Computed values

1. Ni2Pt6Sn (No. 12): DFT (r2SCAN) nearest neighbours (Ni–Pt) 2.60 Å, nearest neighbours (Pt–Sn) 2.67 Å
2. CaCu2F8 (No. 97): DFT (r2SCAN) nearest neighbours (Cu–F) 1.75 Å, nearest neighbours (Ca–F) 2.35 Å
3. Ti45Se16 (No. 12): DFT (r2SCAN) nearest neighbours (Ti–Se) 2.53 Å, nearest neighbours (Ti–Ti) 2.66 Å
4. YbHgO2 (No. 166): DFT (r2SCAN) nearest neighbours (Yb–O) 2.25 Å, nearest neighbours (Hg–O) 2.27 Å
5. K3Ce2TmS6 (No. 12): r2SCAN+rVV10 nearest neighbours (Tm–S) 2.74 Å, nearest neighbours (Ce–S) 2.86 Å, nearest neighbours (K–S) 3.16 Å
6. MnNi2 (No. 12): DFT (r2SCAN) nearest neighbours (Mn–Ni) 2.47 Å, nearest neighbours (Ni–Ni) 2.47 Å
7. Co2Ge3O8 (No. 12): r2SCAN+U nearest neighbours (Ge–O) 1.85 Å, nearest neighbours (Co–O) 1.98 Å
8. La2CeN3 (No. 15): DFT (r2SCAN) nearest neighbours (Ce–N) 2.49 Å, nearest neighbours (La–N) 2.60 Å